DFT results

compound  case  functional  remark  adsorption energy (negative if bound) [eV]
HfCl₄ adsorbate on OCH₃-modified α-cristobalite SiO₂(101) (OCH₃: 4.9 nm⁻²)  coverage 0.61 per nm², intact  RPA+rSE@PBEsol//r2SCAN+rVV10  not checked against measurements; distant slab atoms move, so it may depend on the cell's size  -1.17